{"formula": "ordered InP0.5As0.5(11-20) slab", "sg": "R3m", "case": "4.2 Å thick film", "xc": "MACE-MPA-0 (machine-learned potential)", "surface energy σ [J m-2]": 0.43}